chalcostibite CuSbS2 in No. 62 (+1.2% biaxial strain parallel to (100)) was studied in GGA-PBEsol, where its E(ε) − E(0) equals 2.350 meV/atom and its mean in-plane stress (negative in compression) equals 1.531 GPa.

CoTi3Zr3Se2 in No. 189 was studied in SevenNet-0 (machine-learned potential), where its E_f equals -0.72 eV/atom.

InAgMgTe3 in No. 8 was studied in GGA-PBEsol, where its CBM effective mass equals 0.07 m₀.

Within GGA-PBEsol, Pt2CuZn in Pmm2 is found to have a D(E) averaged from about 0.2 eV below to about 0.2 eV above EF of 0.421 states/eV per atom, a Fermi velocity averaged over the Fermi surface of 6.239 10⁵ m/s, a VRH shear modulus G of 53.96 GPa, a polycrystalline Young's modulus (Hill) of 149.0 GPa, a direction-averaged Drude plasma frequency of 6.059 eV and a ⟨ρλ⟩ (orientational average) of 9.807 10⁻¹⁶ Ω m².

AlGaTe3 in Cc was studied in TPSSh (remark: doubtful: it includes the strain energy of another functional's geometry), where its mixing energy relative to Al2Te3 and Ga2Te3 in the Imm2 structure equals 0.348 meV/atom.

BiTlSe3 in R3m was studied in TASK, where its computed bandgap energy equals 0.67 eV.

Within GGA-PBEsol, Li6NO5I in No. 216 is found to have an average volume per atom of 10.7 Å^3/atom.

Within PBEsol+DMFT, V2Nb4CN5 in No. 156 is found to have a largest screened d-shell local moment in the paramagnetic phase of 0.174 Bohr magnetons, a max. d-shell μ_inst of 1.715 Bohr magnetons and a QP mass enhancement of 1.197.

Within HSE, MoAl2 in P2/m (on the lattice of TiAl2) is found to have a D(E) averaged from about 0.2 eV below to about 0.2 eV above EF of 0.568 states/eV per atom.

MoSi2-type AlAu2 was studied in GGA-PBEsol, where its D(E) averaged from about 0.2 eV below to about 0.2 eV above EF equals 0.235 states/eV per atom, its Fermi velocity averaged over the Fermi surface equals 11.59 10⁵ m/s, its VRH shear modulus G equals 30.65 GPa, its polycrystalline Young's modulus (Hill) equals 86.26 GPa, its elastic stiffness c11 equals 165.6 GPa and its elastic stiffness c12 equals 144.3 GPa.

PbCoNb in No. 216 (with the lattice vectors of NbIrPb) was studied in LDA (remark: without LO-TO splitting), where its highest phonon wavenumber at q = 0 (without LO–TO splitting) equals 179 1/cm.

Within r²SCAN, Ni2CaGe2 in No. 139 is found to have an out-of-plane (c-axis) ρλ product of 11.67 10⁻¹⁶ Ω m².